GGA-PBE predicts that rubidium palladium oxide (Rb₂PdO₂) [No. 71] has a magnetic moment of 0.0 μB per atom.
r2SCAN+U predicts that MnFe2Sb3O12 [I41md] has a magnetic moment of 0.2 μB per atom.